| Compound | Symmetry | Theory | Volume [Å³/atom] |
|---|---|---|---|
| Cu2LaSrP2 | P-3m1, no. 164 | DFT-LDA | 19.3 |
| Pt2IrNb3 | P4/mmm, no. 123 | OFR2 | 15.8 |